Task: estimate the TPSS result for K2SnWO6 [P4/mmm].
Answer: volume 13 Å³/atom

Q: What does PBE give for Al2AsGaP2 [Cm, No. 8] ((001) plane strained biaxially by +2%)?
A: The volume is 22 Å³/atom.